- decomposition of surface-bound MoOF₂ to surface-bound MoOF and fluorine adatom on Mo(110): rev-vdW-DF2 Mo-F distance in the transition state (breaking bond) 2.51 Å, magnitude of the transition state's imaginary frequency (rigid slab) 143 cm-1, net Bader charge on the adsorbate in the transition state -1.44 e, zero-point correction to the forward barrier -0.02 eV